Simulation summary

rev-vdW-DF2//r2SCAN+rVV10 run on Si(111), with one H on each top Si atom, reaction Si-H* + AlCl3 → Si-AlCl2* + HCl (ligand exchange on a hydrogen-ended surface), 1.15 nm² cell (remark: not checked against measurements) finished: reactant Ead (negative for exothermic adsorption) = -0.65 eV, overall reaction energy ΔE (isolated reactants → isolated products) = 0.83 eV, energy of reaction with all products still adsorbed, relative to the isolated reactants = 0.37 eV, ΔE_des (gaseous product) = 0.46 eV